RPA@r2SCAN run on B4PN3 in Imm2 (remark: doubtful: the cell and its end members may not have kept one structure) finished: BN–BP mixing energy (Fmm2 endmembers as reference) = 295.2 meV atom⁻¹
DFT (LDA) run on B4P3N in Imm2, No. 44 (remark: doubtful: the cell and its end members may not have kept one structure) finished: BN–BP mixing energy (Fmm2 endmembers as reference) = 172.9 meV atom⁻¹